Computed values

a free-standing (100) film of 8 cation layers cut from polar orthorhombic (Pca21) HfO2, polar axis c, bare by LDA on r2SCAN+rVV10 geometries (remark: not checked against measurements) → surface energy σ (mean of both faces) 1.92 J m-2, E − E(bulk monoclinic P21/c) 426.1 meV per cation, relative energy of the parent bulk polymorph, referenced to bulk monoclinic P21/c 48.6 meV per cation, magnitude of the vacuum-level offset between the two faces 0.00 eV
free-standing Hf0.5Zr0.5O2 slab (parent phase: polar orthorhombic Pca21, orientation: (110), cation layers: 8), polar axis: c, ordering: alternate Hf and Zr planes, adsorbate loading per face: 1 HCl per 37 Å² by r2SCAN+rVV10 (remark: not checked against measurements) → surface energy σ (mean of both faces, relative to the crystal and free HCl at 0 K) 0.75 J m-2, relative energy (references: bulk monoclinic P21/c and free HCl, 0 K) 255.1 meV per cation, relative energy of the parent bulk polymorph, referenced to bulk monoclinic P21/c 39.3 meV per cation, [E(slab + n HCl) − E(bare slab) − n E(HCl)]/n -2.783 eV
free-standing ZrO2 slab (parent phase: polar orthorhombic Pca21, orientation: (100), cation layers: 6), polar c axis, 1 O adsorbed as peroxide per 26 Å² cell on each surface by PBEsol on r2SCAN+rVV10 geometries (remark: not checked against measurements; it may have no barrier to the lower form; only metastable) → surface energy σ (mean of both faces, relative to the crystal and free O2 at 0 K) 1.40 J m-2, relative energy (references: bulk monoclinic P21/c and free O2, 0 K) 426.2 meV per cation, reaction energy per O added to the bare film as a peroxide from O2 (negative if favourable) -0.097 eV, magnitude of the vacuum-level offset between the two faces 0.00 eV